Computed values

crystal & space group & functional & remark & highest-frequency Γ mode without LO–TO splitting [cm⁻¹] \\
\hline
Mn$_2$FeIn & F-43m, no. 216 & r2SCAN & not the ground state; without LO-TO splitting & 212 \\